compound, symmetry, system, theory, result
Na₂Zn₂Se₃, C2/c, -, r²SCAN, bulk elastic modulus 37 GPa
LiCaAs, Pnma, -, HSE, theoretical minimum direct band gap 1.80 eV; theoretical SOC-corrected band gap 1.73 eV
PrCoAl₄, Pmma, -, r²SCAN, square root of the Fermi-surface average of v_F² 3.31 10⁵ m/s; plasma frequency for light polarized along a 1.98 eV; ωp (E ∥ b) 1.75 eV; plasma frequency ωp along c 2.06 eV
Cd₂Sn₂SbP₃, C2, (100)-oriented surface, the study of adsorption in HSE06 (starting from r²SCAN+rVV10's structures), adsorption energy E_ads of CO calculated with the HSE06 hybrid functional -0.14 eV
SrAl₂Ge₂, P3̄m1, -, r²SCAN, E_f -0.49 eV atom⁻¹
Y₁₅GaGe₁₆O₅₆, Cm, -, "r²SCAN, of the electrons alone, at long wavelengths", refractive index n 2.015; double refraction 0.004
HfPt4Zn3, I4/mmm, -, r²SCAN, net magnetization 0.00 Bohr magnetons per atom
Ca₁₂Ag₅In, Immm, -, r²SCAN, net magnetization 0.00 Bohr magnetons per atom
MgHg₂ZnSe₄, I4̄, -, r²SCAN+rVV10, bulk elastic modulus 56 GPa
Y₅Sb₃, P6₃/mcm, (101̄0)-oriented surface, r²SCAN+rVV10, electron work function 3.76 eV
LiCoSn₄, I4/mcm, face: (0 0 1), GGA-PBEsol, {001} Wulff area fraction 14.7 %
Mg₂InTaO₆, R3, -, r²SCAN+rVV10, bulk elastic modulus 173 GPa
CaMg₃O₄, Pm3̄m, -, r²SCAN+rVV10, bulk elastic modulus 150 GPa
Pb₈PdSn₇Te₁₆, Cm, (111̄)-oriented surface, r²SCAN, surface energy σ 0.29 J/m²
Cd2Sn2Sb3As, C2, -, r²SCAN, bulk elastic modulus 45 GPa
Mo6Fe3NiN2, P21, (100) surface, r²SCAN, electron work function 4.29 eV